DFT results

PBEsol gives Ge1 Si3 Ti3 Zr1 [Pm] an average of the 12 shortest interatomic distances from the Zr site of 2.940 angstrom.

PBEsol predicts that ordered ZrSi0.875Ge0.125 [C2/m] has an average of the 12 shortest interatomic distances from the Zr site of 2.974 angstrom.

r2SCAN gives Al9 Nb1 Zr2 [C2/m] an average of the 12 shortest interatomic distances from the Zr site of 2.894 angstrom.